Calculations on the recoil ejection of TiCl from the surface of chlorinated rutile TiO2(110), with 2.6 terminal Cl and 2.6 bridging Cl per nm² (T = 0 K, supercell area 1.15 nm², one trajectory following a 23.34 eV outward normal recoil of the whole TiCl species, with its Ti atom 2.21 Å deeper than the topmost atom and 5 Ti–O bonds to the surface) with r²SCAN molecular dynamics yield a force on TiCl at 7.38 fs (positive back toward the surface) of 4.56 eV/Å, a force on TiCl at 14.93 fs (positive back toward the surface) of 7.96 eV/Å, a force on TiCl at 22.81 fs (positive back toward the surface) of 9.10 eV/Å, a force on TiCl at 31.3 fs (positive back toward the surface) of 6.44 eV/Å, a force on TiCl at 42.47 fs (positive back toward the surface) of 5.97 eV/Å and a force on TiCl at 56.11 fs (positive back toward the surface) of 3.88 eV/Å.